Simulation summary

| Compound | Space group | Method | Distance to the convex hull [meV/atom] | Theoretical density [g/cm³] |
|---|---|---|---|---|
| Cu3CdTi4O12 | Im-3 | r²SCAN+U | 25 | 5.63 |